Simulation summary

Crystal; Space group; Case; observed; Functional; Remark; Result
a-ZrO2/a-Al2O3 stack; -; "Zr atom (bonded to 6 O at 2.08 to 2.22 Å and 1 H at 2.15 Å; bonded to the added H; 4.8 Å into the amorphous ZrO2 from the interface) at interstitial H (charge -1; 4.0 Å into the amorphous ZrO2 from the interface) in a stack"; -; HSE; "one small model of the interface; includes a wider rearrangement of the stack"; intrinsic-atomic-orbital (IAO) charge of Zr (ground state) 1.53 e
SiC; F-43m; (100) slab, 19.6 Å slab, cut between atomic planes 1.09 Å apart, with Si outermost on one side and C on the other, reconstructed in a cell of 4.35 × 4.35 Å, on the side cut with C outermost, for the C atom 2.37 Å below the outermost atom; -; r²SCAN; may depend on the slab's thickness; "Bader charge -2.70 e; shortest C-Si distance 1.889 Å"
S in place of one Ru atom 4.2 Å below the Al/Ru-terminated RuAl(110) surface; -; -; -; RPBE on rescaled rev-vdW-DF2 geometries; the same calculation in rev-vdW-DF2 missed its lab check on pure metals; substitution energy (S taken from gaseous H2S minus H2, Ru returned to solid Ru) 1.86 eV
W; Im-3m; ordered Ta-for-W substitution (1 per 16 W sites), charge-neutral W15Ta cell with Pm-3m symmetry, uniaxial tensile loading along [100], all other stress components relaxed to zero; -; r²SCAN; -; "transverse strain (perpendicular to the load and to [010], at 15% tensile strain) -4.3 %; transverse strain (perpendicular to the load and to [010], at 17.5% tensile strain) -5.2 %; transverse strain (perpendicular to the load and to [010], at 18.8% tensile strain) -5.6 %; transverse strain (perpendicular to the load and to [010], at 20% tensile strain) -6.1 %"
indium gallium oxide (amorphous, 1 In per 5 Ga); -; "In atom (neighbours O at 2.12, 2.15, 2.16, 2.20, 2.22 and 2.26 Å; nearest metal Ga at 3.09 Å; 4.85 Å from the defect) at an O vacancy holding one H (charge 0; as H on metal; the missing O was bonded to 1 In and 2 Ga; nearest metals Ga at 1.9 Å, In at 2.2 Å, Ga at 2.3 Å, Ga at 3.1 Å and Ga at 3.5 Å)"; -; r²SCAN; "not checked against measurements; a learned potential made the glass; this method's Ga and In couplings were 30 to 70% too small in two measured radicals; the isotropic part lacks core polarization; this form is never the stable one in HSE06"; "isotropic ¹¹⁵In hyperfine coupling 95.3 MHz; principal ¹¹⁵In hyperfine value (smallest in size) 92.9 MHz; principal ¹¹⁵In hyperfine value (middle in size) 93.2 MHz; principal ¹¹⁵In hyperfine value (largest in size) 99.9 MHz"
otherwise uncovered (110) surface of AlAs; -; "reaction AsH2* → AsH* + H* (decomposition of an adsorbed fragment; the group's H moves to a surface As atom that is three or more bonds from its site) at two bonded surface atoms (Al-AsH2 and As-H), 1.36 nm² slab cell"; -; RPBE//r2SCAN+rVV10; "r2SCAN+rVV10 missed its lab check on barriers; a lower path may exist"; "activation barrier 1.47 eV; reverse barrier 0.52 eV"
solid Pb(C9H10NS2)2 (C9H10NS2 has SMILES CN(Cc1ccccc1)C(=S)[S-]); -; molecular crystal, space group P2/c, 2 formula units per primitive cell; -; PBE0-D4//rev-vdW-DF2; the same calculation in rev-vdW-DF2 missed its lab check on differences between like compounds; sublimation enthalpy at 298 K 202.1 kJ/mol
amorphous As2Se3; -; one H2O molecule, at one cell's lowest site, centred 1.5 Å from the nearest atom of the undisturbed glass, closest contact H to Se 2.37 Å; -; rev-vdW-DF2 on r2SCAN+rVV10 geometries; "not checked against measurements; a learned potential made the glass"; solution energy (from the free gas, negative if bound) -0.54 eV
the reaction Co(tmeda)Cl2* + Al* → Co(tmeda)Cl* + AlCl* on Co(0001); -; tmeda: tetramethylethylenediamine; -; harmonic transition-state theory on r2SCAN+rVV10//rev-vdW-DF2; "the same calculation in rev-vdW-DF2 missed its lab check on barriers; a bond is so stretched that an adsorbate may be little more than its pieces; only an estimate, as no saddle converged"; "log10 of the forward rate constant in s⁻¹ (200 °C, per site at unit coverages) 11.0; log10 of the forward rate constant in s⁻¹ (300 °C, per site at unit coverages) 11.4; log10 of the forward rate constant in s⁻¹ (400 °C, per site at unit coverages) 11.7"
a-In–Ga–Zn–O with cation ratio In:Ga:Zn = 10:1:1; -; "In atom (with a share of the trapped electrons; neighbours O at 2.14, 2.15, 2.17 and 2.30 Å; nearest metal In at 3.00 Å; 1.72 Å from the defect) at an O vacancy (charge 0; the missing O was bonded to 4 In; nearest metals In at 1.7 Å, In at 2.0 Å, In at 2.5 Å, In at 2.9 Å and Zn at 3.7 Å)"; -; LAK ΔSCF on r2SCAN geometries; "not checked against measurements; a learned potential made the glass"; core-level In 3d binding-energy shift (relative to its element's mean in the defect-free film) -0.18 eV
a free-standing (100) film of 6 cation layers cut from non-polar orthorhombic (Pbcn) ZrO2; -; indexed on a 5.0 × 5.6 × 5.2 Å cell, with 1 H2O taken up on each face per 29 Å² cell; -; HSE06 on r2SCAN+rVV10 geometries; "not checked against measurements; the Pbcn crystal isn't quite a minimum; the bare film is only metastable; sensitive to the arrangement of H"; change in ionisation energy from the bare film (from the bulk band edge, mean of both faces) -0.59 eV
TiCpCl3 adsorbed on Al-terminated Al3Ti(110) precovered with 17.1 Al per nm²; -; simulation cell of 1.4 nm² in the surface plane; -; r2SCAN+rVV10//rev-vdW-DF2; the same calculation in rev-vdW-DF2 missed its lab check on clean surfaces; adsorption energy (negative if bound) -0.87 eV
otherwise clean InP(111)A-2×2; -; "reaction AsH3(g) + CH3* → AsH2* + CH4(g) (exchange with a surface group; the molecule's H atom bonds to the surface group's C atom, and the rest of the molecule stays on the surface) at a surface In atom, a neighbouring P bears H, 1.80 nm² cell"; -; ωB97M-V//r2SCAN+rVV10; not checked against measurements; "activation barrier (from the adsorbed state) 1.06 eV; transition-state energy (relative to the separated reactants) 0.58 eV; reverse barrier (from the adsorbed products) 1.89 eV"
the aqueous equilibrium [Ce(C2HO4)(H2O)7]²⁺ ⇌ [Ce(C2O4)(H2O)7]⁺ + H⁺; -; ligand, in any protonation state: oxalate; -; r2SCAN-D4/SMD//B3LYP-D4 with 12 explicit outer waters; "the same calculation in ωB97M-V/SMD missed its lab check; the method's mean absolute error on like measurements is 2.6 log units; Ce's f orbital was held fixed, which can move it by several kJ/mol"; pKa at 25 °C -1.5
NbB2; P6/mmm; diffusion of interstitial Cl; -; r2SCAN+rVV10 on rescaled r2SCAN geometries; "not checked against measurements; the real crystal is probably full of vacancies, unlike this ideal one; the small cell strains the interstitial, raising its energy; the small cell strains the saddle, raising its energy"; "migration barrier for diffusion in three dimensions (without zero-point energy) 0.81 eV; migration barrier for diffusion in three dimensions (with zero-point energy from r2SCAN) 0.79 eV"
Ag at the Rh/β-Si3N4 coincidence phase boundary, (111) plane of Rh against (0001) plane of β-Si3N4; -; 1.56 nm² of interface per solute atom, surface cell ratio 25:3, relative rotation 30°, residual Si3N4 strain 2% / 2%; -; r²SCAN; "not checked against measurements; an idealized interface, with no sites tried inside the Si3N4; the host has moments that may be an artifact; the fracture surfaces are metastable"; free-surface segregation energy from a substitutional site in bulk Rh (negative if bound) (solute on the Rh fracture surface) -1.04 eV
indium zinc oxide (amorphous, 5 In per 1 Zn); -; "O atom (bonded to 2 In and 2 Zn; 2.77 Å from the defect) at an O vacancy with one H 2.3 Å away (charge -1; as H on metal; the missing O was bonded to 1 In and 2 Zn; the metals nearest to the vacant site are Zn at 1.5 Å, Zn at 1.6 Å, In at 1.8 Å, In at 3.0 Å and In at 3.7 Å)"; -; LAK on r2SCAN geometries; "such values missed their lab check; a learned potential made the glass; it may ionize in a larger cell; metals trap two of the electrons, and in HSE06 such forms are almost never as stable as charge +1; the sign means little, as η is near 1"; quadrupole coupling C_Q of ¹⁷O -2.53 MHz
Ti; P6_3/mmc; -; -; r²SCAN; not checked against measurements; bulk ballistic conductance per area at 300 K (along [2-1-10]) 0.612 ×10¹⁵ S/m²
GaAs; F-43m; ordered alloy with Se on 1 of 8 As sites, neutral Ga8As7Se cell of symmetry F-43m, in tension along [111], other stresses relaxed; -; r²SCAN; -; "transverse strain (along [1-10], at 1% tensile strain) -0.3 %; transverse strain (along [1-10], at 2.5% tensile strain) -0.6 %; transverse strain (along [1-10], at 5% tensile strain) -1.1 %; transverse strain (along [1-10], at 7.5% tensile strain) -1.5 %; transverse strain (along [1-10], at 10% tensile strain) -1.8 %; transverse strain (along [1-10], at 12.5% tensile strain) -2.0 %"
alpha-Al2O3; -; Al-site Tc, total magnetic moment 1 μB for q = -1 and 0 μB for q = -2; -; r²SCAN; "a lower electronic state was found; such values missed their lab check"; "relaxation energy (charge -1, from the geometry of charge -2) 1.27 eV; Huang Rhys factor (charge -1, from the geometry of charge -2) 20; effective phonon energy (charge -1, along the -1/-2 configuration coordinate) 54 meV; relaxation energy (charge -2, from the geometry of charge -1) 1.18 eV; Huang Rhys factor (charge -2, from the geometry of charge -1) 19; effective phonon energy (charge -2, along the -1/-2 configuration coordinate) 53 meV"
Ru at the Ir/TiN coincidence phase boundary with (111) planes facing each other and N-terminated TiN; -; 1.02 nm² of interface per solute atom, surface cell ratio 16:13, relative rotation 13.9°, residual TiN strain 0.8% / 0.8%; -; RPBE; "not checked against measurements; an idealized interface, with no sites tried inside the TiN"; segregation energy from a substitutional site in bulk Ir (negative if bound) (most stable site) 0.06 eV
InAs; F-43m; under a sustained equitriaxial tensile stress of 2 GPa; InAs (zincblende, F-43m) at ambient pressure: a = 6.058 Å (300 K); r²SCAN; -; lattice constant a 6.188 Å
bare θ-TaN(0001), ending in Ta; -; ordered monolayer of the carboxylic acid C19H38O2 (R-COOH → RCOO* + ½ H2, R = octadecyl), coverage 4.48 molecules nm⁻², 1 per surface cell; -; BEEF-vdW on rev-vdW-DF2 geometries; "this kind of calculation missed its lab check; such changes were mostly too negative; a carboxylate has bent over, and binds through its carbon too"; change in work function on coating -2.27 eV
RuSi; Pm-3m; relaxed [111] tensile loading at a fixed hydrostatic pressure of 4 GPa, with the pressurized crystal as the stress and strain reference; -; r²SCAN; -; "stiffness of the softest long-wavelength acoustic wave (at 5% tensile strain) 85.8 GPa; stiffness of the softest long-wavelength acoustic wave (at 7.5% tensile strain) 77.7 GPa"
aqueous conversion of [Bi(NH2OH)2(H2O)6]³⁺ (distorted dodecahedral, singlet, ligand bound by 2 O on N, protonated at amine N ×2) to [Bi(NH2OH)2(H2O)5]³⁺ (capped trigonal prismatic, singlet, ligand bound by 2 O on N, protonated at amine N ×2); -; "balanced by liquid water; ligand, in any protonation state: hydroxylamine"; -; r2SCAN-D4/SMD//B3LYP-D4 with no outer waters; not checked against measurements; standard Gibbs energy change at 25 °C -2.3 kJ/mol
amorphous InGaZnO4 with a surface OH density of 6.9 nm⁻²; -; band of the antisymmetric deformation of CH3 bonded to Sn (4 modes per cell) at the reacting site after the step O-SnMe3* + H2O → O-SnMe2(OH)* + CH4 (earlier: SnMe4 binds at O-H and loses Me as CH4), lateral cell size 1.2 nm²; -; GGA-PBEsol; "such values missed their lab check in r2SCAN+rVV10; one small patch, and a learned potential made the glass; another conformer than in r2SCAN+rVV10; the product may have lower forms"; harmonic wavenumber (intensity-weighted mean) 1381 cm-1
OH⁻ attack on a Si(GeH3)(OH)2-GeH3 cluster representing SiGe with Si–Ge bond rupture in aqueous medium; -; 1 M etchant, no further explicit water, associative path; -; LC-ωPBE-D3(BJ)/SMD//B3LYP-D4; "this method missed its lab check; with so few waters the barrier may be far off; ωB97M-V's barriers for Ge and SiGe are far above those from measured etch rates"; "Gibbs energy barrier at 25 °C (largest rise from the reactants or any minimum reached first) 57.9 kJ/mol; log10 of the Eyring rate per bond in s⁻¹ (25 °C, 1 mol/L of etchant) 2.6"
Cl on O's site in amorphous In-Ga-Zn oxide (In:Ga:Zn = 5:1:6); -; at an O site originally bonded to Zn at 1.90 Å, Zn at 1.93 Å, In at 2.09 Å; -; HSE; "a learned potential made the glass; not checked against measurements; one site in one model; a lower form exists; includes a lasting rearrangement of the glass"; Fermi level, counted upwards from the conduction band minimum, at which the ion takes two electrons and parts into a neutral O vacancy and a distant ion (charge +1) 0.95 eV
MgSiO3 with an amorphous structure; -; reaction Si-O + H2 → Si-H + H-O of one molecule with one Si-O bond, at one 1.65 Å bond of the attacked SiO4 unit, selected for low transition-state energy, the leaving O bound to 1 Si and 2 Mg at 93° and 113° from the bond; -; transition-state theory on r2SCAN+rVV10; "not checked against measurements; a learned potential made the glass; other bonds change too; the highest of 2 saddles; rough, as the saddle's unstable mode wasn't resolved; no tunnelling or back reaction"; "log10 of the prefactor in s⁻¹ (including the zero-point term, 25 °C) 10.9; log10 of the prefactor in s⁻¹ (including the zero-point term, 400 °C) 11.6; log10 of the prefactor in s⁻¹ (including the zero-point term, 900 °C) 11.7"
indium gallium oxide (amorphous, 1 In per 2 Ga); -; "O atom (bonded to 4 In; 3.52 Å from the defect) at an O vacancy (charge +2; the missing O was bonded to 1 In and 2 Ga; nearest metals Ga at 2.1 Å, Ga at 2.4 Å, Ga at 2.8 Å, In at 3.2 Å and Ga at 3.4 Å)"; -; r²SCAN; "not checked against measurements; a learned potential made the glass; includes a lasting rearrangement of the glass; without the cell's charged background, about 0.2 eV higher per unit of positive charge; with the core hole its sign may differ"; "initial-state O 1s binding-energy shift (relative to its element's mean in the defect-free film) -0.19 eV; initial-state O 1s binding-energy shift (relative to the same atom without the defect) 0.32 eV"
LaAlO3 with an amorphous structure; -; reaction Al-O + HCl → Al-Cl + H-O of one molecule with one Al-O bond, at one 1.74 Å bond picked for a low transition state and for a low product, with the attacked Al bonded to 4 O, and the leaving O to 2 Al and 1 La at angles of 121° and 143° to the bond; -; rev-vdW-DF2 on r2SCAN+rVV10 geometries; "the same calculation in r2SCAN+rVV10 missed its lab check on reaction energies; a learned potential made the glass; other bonds change too; the search is unsure in glasses with a metal; the molecule splits at another bond first; the attacked bond doesn't fully break"; reaction energy (from the free gas and the empty glass, negative if favourable) -1.36 eV
antiferrodistortive TiSrO3; -; Ti-site Ru, charge +1, spin 3/2, about C1 symmetry, nucleus: Sr with 12 O at 2.66 to 2.85 Å, 3.4 Å from the atom with the most spin, mean of 3 alike; -; r2SCAN on HSE06 geometries; some of the distortion may be the host's own; "quadrupole coupling eQVzz/h of ⁸⁷Sr 4.77 MHz; net spin on the atom (in its Voronoi cell) 0.002 electrons"